Crystal, Case, Functional, Remark, Position of the +2/+1 defect level above the bixbyite In2O3 valence band maximum [eV], Position of the +1/0 defect level above the bixbyite In2O3 valence band maximum [eV]
an O vacancy with 2 N in place of 2 O beside it near the interface of amorphous Al2O3 on bixbyite In2O3(001), 0.1 Å into the amorphous Al2O3 from interface 1, DFT (r2SCAN), one site in one model; a metastable level in HSE06; includes a wider rearrangement of the stack; the same calculation in HSE06 missed its lab check, 0.87, 1.01